Simulation summary

PBEsol run on fergusonite LuNbO4 (C2/c), +2% biaxial strain in the (001) plane, other dimensions held finished: energy relative to the unstrained cell = 9.311 meV/atom, mean in-plane stress, positive in tension = 5.987 GPa
PET-OMAD-S (machine-learned potential) run on Al2Sc5N7 (R-3m), +1.5% biaxial strain in the (0001) plane finished: energy relative to the unstrained cell = 7.142 meV/atom, mean in-plane stress, positive in tension = 7.128 GPa
PBEsol run on PtCs2F4Cl2 (I4/mmm), -2% uniaxial strain along [001] finished: energy relative to the unstrained cell = 0.387 meV/atom, uniaxial stress, positive in tension = -0.277 GPa
PBEsol run on Fr6H2BrCl3 (Cm), -1.5% biaxial strain in the (100) plane finished: energy relative to the unstrained cell = 0.864 meV/atom, mean in-plane stress, positive in tension = -0.226 GPa
r2SCAN+SOC run on TiHgCu2SSe3 (Cm), +1.5% shear strain between [001] and [010] finished: energy relative to the unstrained cell = 0.268 meV/atom, shear stress = 0.255 GPa
rMS-RPBEl run on SnAg2MgSe4 (I-42m), -0.5% biaxial strain in the (100) plane finished: energy relative to the unstrained cell = 0.195 meV/atom, mean in-plane stress, positive in tension = -0.210 GPa
PBEsol run on ZnNaAsO4 (I-4), +2% uniaxial strain along [100] finished: energy relative to the unstrained cell = 0.633 meV/atom, uniaxial stress, positive in tension = 0.715 GPa
WC run on zinc-blende GaN (F-43m), +3% uniaxial strain along [111] finished: energy relative to the unstrained cell = 11.17 meV/atom, uniaxial stress, positive in tension = 10.28 GPa
SG4 run on SnHgK2Se4 (I-42m), -3% biaxial strain in the (001) plane finished: energy relative to the unstrained cell = 8.173 meV/atom, mean in-plane stress, positive in tension = -1.631 GPa
PBEsol run on SrRaBr4 (R-3m), +3% biaxial strain in the (0001) plane, other dimensions held finished: energy relative to the unstrained cell = 11.49 meV/atom, mean in-plane stress, positive in tension = 1.593 GPa
r²SCAN run on rhombohedral Al4C3 (R-3m), +1.12% shear strain between [1-100] and [0001] finished: energy relative to the unstrained cell = 0.522 meV/atom, shear stress = 1.307 GPa
PET-MAD-S 1.6 (machine-learned potential) run on ZnMg3O4 (P3m1), -2% uniaxial strain along [0001] finished: energy relative to the unstrained cell = 2.250 meV/atom, uniaxial stress, positive in tension = -3.016 GPa
r²SCAN run on AlBN2 (P-4m2), +0.75% shear strain between [100] and [001] finished: energy relative to the unstrained cell = 0.322 meV/atom, shear stress = 1.704 GPa
LDA run on marcasite-type RuAs2 (Pnnm), +1% uniaxial strain along [001] finished: energy relative to the unstrained cell = 1.097 meV/atom, uniaxial stress, positive in tension = 2.395 GPa
r²SCAN run on NbAlO4 (Cmmm), +2% biaxial strain in the (100) plane finished: energy relative to the unstrained cell = 14.60 meV/atom, mean in-plane stress, positive in tension = 11.29 GPa
PET-MAD-S 1.6 (machine-learned potential) run on In2ScN3 (P3m1), +2% biaxial strain in the (0001) plane, other dimensions held finished: energy relative to the unstrained cell = 11.87 meV/atom, mean in-plane stress, positive in tension = 5.975 GPa